DFT results

Li$_{3}$LuBi$_{2}$ in I$\bar{4}$2d by r2SCAN with spin-orbit coupling → band gap with spin-orbit coupling in r2SCAN 1.18 eV
PbBrF in Pnma by r2SCAN with spin-orbit coupling → band gap with spin-orbit coupling in r2SCAN 3.28 eV
half-Heusler HfRhSb by r2SCAN with spin-orbit coupling → band gap with spin-orbit coupling in r2SCAN 1.21 eV
CsLu2BiSe6 in Cm by r2SCAN with spin-orbit coupling → band gap with spin-orbit coupling in r2SCAN 1.44 eV
TlBaBr$_{3}$ in Pnma by r2SCAN with spin-orbit coupling → band gap with spin-orbit coupling in r2SCAN 3.88 eV
Sr(IO$_{3}$)$_{2}$ in P$\bar{3}$ by r2SCAN with spin-orbit coupling → band gap with spin-orbit coupling in r2SCAN 4.16 eV
Cs$_{3}$Au$_{3}$As$_{2}$ in R$\bar{3}$m by r2SCAN with spin-orbit coupling → band gap with spin-orbit coupling in r2SCAN 1.51 eV
CsAuF3 in I4/mmm by r2SCAN with spin-orbit coupling → band gap with spin-orbit coupling in r2SCAN 0.84 eV
Y3BiS6 in Pm by r2SCAN with spin-orbit coupling → band gap with spin-orbit coupling in r2SCAN 1.76 eV
cubic K$_{2}$PtBr$_{6}$ in Fm$\bar{3}$m by r2SCAN with spin-orbit coupling → band gap with spin-orbit coupling in r2SCAN 1.20 eV
RbBaIrH$_{6}$ in F$\bar{4}$3m by r2SCAN with spin-orbit coupling → band gap with spin-orbit coupling in r2SCAN 2.92 eV
Pb2ZnF6 in Fmm2 by r2SCAN with spin-orbit coupling → band gap with spin-orbit coupling in r2SCAN 4.12 eV
Cs$_{3}$Pb$_{3}$Bi in R3c by r2SCAN with spin-orbit coupling → band gap with spin-orbit coupling in r2SCAN 0.86 eV
Fr$_{2}$SeBr$_{6}$ in Fm$\bar{3}$m by r2SCAN with spin-orbit coupling → band gap with spin-orbit coupling in r2SCAN 1.95 eV
CsRbMg$_{2}$Bi$_{2}$ in P4mm by r2SCAN with spin-orbit coupling → band gap with spin-orbit coupling in r2SCAN 0.39 eV
Sr$_{2}$CaSnSe$_{4}$ in P4/mmm by r2SCAN with spin-orbit coupling → band gap with spin-orbit coupling in r2SCAN 0.27 eV
BiIrSe$_{2}$S in Pnma by r2SCAN with spin-orbit coupling → band gap with spin-orbit coupling in r2SCAN 0.60 eV
KAuH$_{2}$ in I4/mcm by r2SCAN with spin-orbit coupling → band gap with spin-orbit coupling in r2SCAN 0.86 eV